Calculated properties

O(2×2)/Ru(0001) (θ = 0.25 ML, hcp hollow), reaction H2S → SH* + H* (dissociative adsorption), 1.01 nm² surface cell / r2SCAN+rVV10 / zero-point energy correction to the activation energy from the adsorbed state: -0.11 eV / zero-point energy correction to the transition-state energy relative to the separated reactants: -0.02 eV / zero-point correction to E_ads before reaction: 0.10 eV / difference in zero-point energy between the product and the separated reactants (product minus reactants): 0.10 eV
H-terminated Si(001)-(2×1) apart from the reaction site, with one subsurface Ge atom directly below the reaction site, reaction Cl* + H* → HCl(g) (recombinative desorption) at neighbouring atoms of two dimers in one row (Si-Cl and Si-H), 2.36 nm² surface cell / r2SCAN+rVV10 / change in activation barrier due to zero-point energy: -0.08 eV / ΔZPE of reaction (to separated products): -0.08 eV